Calculated properties

Calculations on aluminum indium gallium oxide (AlInGa2O6) in R3 with WC (remark: doubtful: it includes the strain energy of another functional's geometry) yield a ΔE_mix vs. R-3 InGaO3 and R-3 AlGaO3 of 25.87 meV atom⁻¹.